{"formula": "LuScSi2O7", "sg": "C2", "xc": "PBEsol", "mean electron mass [m_e]": 2.03}
{"formula": "monoclinic YScTa2O8", "sg": "P2", "xc": "PBEsol", "remark": "doubtful", "mean electron mass [m_e]": 1.74}
{"formula": "monoclinic HfSSe", "sg": "P2/m", "case": "freestanding sheet, 3-layer stack", "xc": "GLLB-SC", "mean electron mass [m_e]": 0.40}
{"formula": "Rb3AgAu2C6N6", "sg": "P-1", "xc": "revPBE", "mean electron mass [m_e]": 0.96}
{"formula": "tetragonal ordered GaTa0.25Nb0.75O4", "sg": "I-42m", "xc": "r2SCAN", "mean electron mass [m_e]": 0.58}
{"formula": "ZnCdIn4O8", "sg": "F-43m", "xc": "PBE", "mean electron mass [m_e]": 0.16}
{"formula": "tetragonal ordered Sn0.5Ge2.5N4", "sg": "I-4", "xc": "PBEsol", "mean electron mass [m_e]": 0.18}
{"formula": "triclinic ordered YSc2Al0.5Ga0.5N4", "sg": "P1", "xc": "SCAN", "mean electron mass [m_e]": 0.33}
{"formula": "orthorhombic Cd3F2BrCl3", "sg": "Fmm2", "xc": "PBE", "mean electron mass [m_e]": 0.32}
{"formula": "orthorhombic MgZnSnO4", "sg": "Pmc21", "xc": "r2SCAN", "mean electron mass [m_e]": 0.25}
{"formula": "monoclinic ordered In0.2Ga0.4Al0.4N", "sg": "Cm", "xc": "r2SCAN+rVV10", "mean electron mass [m_e]": 0.21}
{"formula": "Na3LiH4", "sg": "Pm-3m", "xc": "vdW-DF-cx", "mean electron mass [m_e]": 0.63}
{"formula": "Li4AlGa3O8", "sg": "C2", "xc": "PBEsol", "mean electron mass [m_e]": 0.42}
{"formula": "Ge2SSe", "sg": "P21/m", "case": "sheet, 4 layers", "xc": "LDA", "remark": "doubtful", "mean electron mass [m_e]": 0.40}
{"formula": "triclinic HfGeSi4N8", "sg": "P1", "xc": "PBE", "mean electron mass [m_e]": 0.68}
{"formula": "trigonal Mg3ZnCd2Te6", "sg": "P31m", "xc": "RPBE+D3", "mean electron mass [m_e]": 0.13}
{"formula": "triclinic Li4SeSO8", "sg": "P-1", "xc": "PBEsol", "mean electron mass [m_e]": 1.11}
{"formula": "ε-indium monoselenide", "case": "freestanding sheet, 2-layer stack", "xc": "LDA", "mean electron mass [m_e]": 0.14}
{"formula": "monoclinic Sn2GeN4", "sg": "P21/m", "xc": "PBEsol", "mean electron mass [m_e]": 0.13}
{"formula": "monoclinic ordered Sn0.25Ge0.25Si0.5O2", "sg": "Pm", "xc": "PBEsol", "mean electron mass [m_e]": 0.33}
{"formula": "pyrochlore lanthanum zirconate", "xc": "PW91", "mean electron mass [m_e]": 1.10}
{"formula": "orthorhombic ordered Ge0.5Sn0.25Si0.25O2", "sg": "Immm", "xc": "PBEsol", "mean electron mass [m_e]": 0.25}
{"formula": "CsLi3S2", "sg": "P-3m1", "xc": "rev-vdW-DF2", "mean electron mass [m_e]": 0.42}
{"formula": "monoclinic ordered MoS1.25Te0.25Se0.5", "sg": "Pm", "xc": "LDA", "remark": "doubtful", "mean electron mass [m_e]": 0.80}